DFT results

| crystal | space group | method | E_mix (ref. Ti3V2Si3 and Ti3W2Si3, both P63/mcm) [meV/atom] |
|---|---|---|---|
| trigonal Ti6V3WSi6 | P312 | DFT-PBE | -7.548 |